DFT results

At the PBEsol on rescaled r2SCAN geometries level, O bound to the Ti vacancy in Si₂Ti (Cmcm) (O uptake from H₂O with H₂ evolution, at a site bordered by 3 Si, counting the cost of creating the vacancy by moving one Ti to its elemental phase) (remark: not checked against measurements) shows an E_sol (no ZPE) of 3.84 eV and an energy of solution corrected for zero-point vibrations using r2SCAN frequencies of 3.62 eV.
According to r2SCAN meta-GGA, Ta-site Co in NTa₂ (P3̄1m) (remark: not checked against measurements) has a heat of solution of cobalt (references: bulk Co and bulk Ta) of 2.32 eV.
At the r2SCAN+rVV10 on rescaled r2SCAN geometries level, an O interstitial in Pt (Fm3̄m) (minimum-energy position, CN = 4 (O–Pt), via dissociation of H₂O into dissolved O and free H₂) (remark: the same calculation in r2SCAN missed its lab check on heats of solution; run without spin, though r2SCAN would give the crystal moments) shows an E_sol (no ZPE) of 3.92 eV and an energy of solution corrected for zero-point vibrations using r2SCAN frequencies of 3.72 eV.
According to r2SCAN+rVV10, one CH4 molecule in OSG (SiCOH) with two methyl groups per three Si atoms (modeled as Si₂₇C₁₈O₄₅H₅₄) (lowest-energy site in one cell, centered 2.85 Å from the nearest atom of the pristine glass, shortest H–H contact 2.64 Å) (remark: not checked against measurements; the glass is a bond-switching model) has a solution energy (relative to the free gas, negative if bound) of -0.24 eV and a ZPE correction to E_sol of 0.03 eV.
At the DD-PBE0 on r2SCAN geometries level, an extra Ru atom in amorphous SiOₓ with x = 1.5 (charge 0, mean over cells' lowest sites) (remark: not checked against measurements; the glass is a bond-switching model) shows an incorporation energy relative to an isolated Ru atom of -3.41 eV.
At the r2SCAN+rVV10 level, one Kr atom in amorphous-phase ZrO₂ (site of lowest insertion energy in one supercell, nearest atom of the unperturbed glass 1.62 Å from its center, tightest contact Kr–O 2.70 Å) (remark: not checked against measurements; a learned potential made the glass; bonds of the glass change) shows a solution energy (relative to the free gas, negative if bound) of 2.47 eV and a ZPE correction to E_sol of 0.03 eV.
At the r2SCAN+rVV10 on r2SCAN geometries level, an added Ni atom in a-SiCN:H (H content 39 at.%) (q = -1 e, Fermi level in mid-gap, arithmetic mean over the global-minimum sites of the cells) (remark: not checked against measurements; the glass is a bond-switching model) shows a solution energy referenced to bulk Ni of 2.08 eV and an incorporation energy relative to an isolated Ni atom of -2.76 eV.
At the optB86b-vdW on r2SCAN geometries level, Al-site Sn in Al₃Ti (I4/mmm) (lowest of the nonequivalent sites, elemental-reference or zero-vacancy-energy bounds for the rich limits, equilibrium with other compounds disregarded) (remark: not checked against measurements) shows a Sn impurity formation energy in the Ti-rich limit, referenced to bulk Sn of -0.18 eV and a Sn impurity formation energy in the Al-rich limit, referenced to bulk Sn of 0.36 eV.